{"compound": "Sc3AlN4", "space_group": "C2/m", "system": "neutral Al-on-Sc antisite (site 2 of 2), 32-atom cell, from the pure elements", "method": "optB88-vdW", "remark": "doubtful: it includes the strain energy of another functional's geometry", "E_form [eV]": 1.91}
{"compound": "Lu2CdSe4", "space_group": "Fd-3m", "system": "neutral vacancy on the Lu sublattice, vs. pure elements, 28 atoms/cell", "method": "MACE-MPA-0 (machine-learned potential)", "E_form [eV]": 6.86}
{"compound": "GaAl2N3", "space_group": "Cm", "system": "neutral vacancy on the Al sublattice (site 4 of 4), vs. pure elements, 36 atoms/cell", "method": "GGA-PBEsol", "E_form [eV]": 9.50}
{"compound": "K2PtBr4", "space_group": "P4/mmm", "system": "neutral vacancy on the Pt sublattice, +2.4% biaxial strain in the (001) plane of the ordered structure, 28-atom supercell, referenced to the pure elements", "method": "GGA-PBE", "E_form [eV]": 2.02}
{"compound": "TaNbN", "space_group": "P31m", "system": "neutral interstitial O, vs. pure elements, 27 atoms/cell", "method": "GGA-PBEsol", "E_form [eV]": -1.38}
{"compound": "BaSrSb4O12", "space_group": "P2/m", "system": "neutral Sb vacancy (site 2 of 2), 36-atom cell, from the pure elements", "method": "LDA", "remark": "doubtful: it includes the strain energy of another functional's geometry", "E_form [eV]": 13.27}
{"compound": "ordered Mg0.5Zn0.5O", "space_group": "C2/m", "system": "neutral Mg-on-Zn antisite defect, vs. pure elements, 32 atoms/cell", "method": "MACE-MPA-0 (machine-learned potential)", "E_form [eV]": -2.79}
{"compound": "Rb4TiSe4", "space_group": "P-43m", "system": "neutral vacancy on the Rb sublattice, vs. pure elements, 36 atoms/cell", "method": "GGA-PBEsol", "E_form [eV]": 2.91}
{"compound": "SrS2", "space_group": "I4/mcm", "system": "neutral S vacancy, 24-atom cell, S-rich", "method": "revTPSS", "remark": "doubtful: it includes the strain energy of another functional's geometry", "E_form [eV]": 1.22}
{"compound": "Mg2SiO4", "space_group": "Fd-3m", "system": "neutral Mg-on-Si antisite, 56-atom cell, from the pure elements", "method": "GGA-PBEsol", "E_form [eV]": 6.76}
{"compound": "HfTi3N4", "space_group": "R-3m", "system": "neutral N interstitial, 32-atom cell, from the pure elements", "method": "LDA", "remark": "doubtful: it includes the strain energy of another functional's geometry", "E_form [eV]": 2.98}
{"compound": "Ta3WMo2", "space_group": "Amm2", "system": "neutral vacancy on the Ta sublattice (next to 2 Mo, 4 Ta and 2 W), vs. pure elements, 36 atoms/cell", "method": "GGA-PBEsol", "E_form [eV]": 4.05}
{"compound": "Bi2O2Se", "space_group": "I4/mmm", "system": "neutral vacancy on the O sublattice, vs. pure elements, 25 atoms/cell", "method": "LDA", "remark": "doubtful: it includes the strain energy of another functional's geometry", "E_form [eV]": 3.64}
{"compound": "Pb2ScNbO6", "space_group": "Amm2", "system": "neutral interstitial Cu, vs. pure elements, 30 atoms/cell", "method": "GGA-PBEsol", "E_form [eV]": 2.85}
{"compound": "PdAs2", "space_group": "Pa-3", "system": "neutral interstitial O, 24-atom supercell, Pd-rich conditions", "method": "MACE-MPA-0 (machine-learned potential)", "E_form [eV]": -0.02}
{"compound": "SrRuBi2", "space_group": "C2/m", "system": "neutral vacancy on the Bi sublattice (8-fold site), vs. pure elements, 32 atoms/cell", "method": "GGA-PBEsol", "remark": "doubtful", "E_form [eV]": 1.08}
{"compound": "CdSbS2Br", "space_group": "C2/m", "system": "neutral Sb vacancy, 30-atom cell, from the pure elements", "method": "GGA-PBEsol", "E_form [eV]": 3.39}
{"compound": "L12 ScAl3", "system": "neutral vacancy on the Sc sublattice, 32-atom supercell, Sc-rich conditions", "method": "r²SCAN", "E_form [eV]": 2.61}
{"compound": "Sn3Ge2Si", "space_group": "P3m1", "system": "neutral vacancy on the Si sublattice, vs. pure elements, 24 atoms/cell", "method": "PET-OMAD-S (machine-learned potential)", "E_form [eV]": -0.06}
{"compound": "ordered Sn0.5Ge0.5O2", "space_group": "Cmmm", "system": "neutral vacancy on the Ge sublattice, vs. pure elements, 24 atoms/cell", "method": "RPBE", "remark": "doubtful: it includes the strain energy of another functional's geometry", "E_form [eV]": 10.62}
{"compound": "ordered Cs0.25Rb0.75H", "space_group": "Pm-3m", "system": "neutral interstitial Rb, vs. pure elements, 32 atoms/cell", "method": "PBE+D4", "remark": "doubtful: it includes the strain energy of another functional's geometry", "E_form [eV]": 2.14}
{"compound": "TaWS2Se2", "space_group": "P-6m2", "system": "neutral vacancy on the Ta sublattice, vs. pure elements, 24 atoms/cell", "method": "PBE+D3(BJ)", "E_form [eV]": 5.71}
{"compound": "CaFCl", "space_group": "P4/nmm", "system": "neutral vacancy on the Cl sublattice, +0.75% biaxial (001) strain, 24-atom supercell, elemental reference states", "method": "r²SCAN", "remark": "doubtful: it includes the strain energy of another functional's geometry", "E_form [eV]": 4.74}
{"compound": "cubic diamond (C)", "system": "neutral interstitial H, vs. pure elements, 54 atoms/cell", "method": "r²SCAN", "remark": "doubtful: it includes the strain energy of another functional's geometry", "E_form [eV]": 5.37}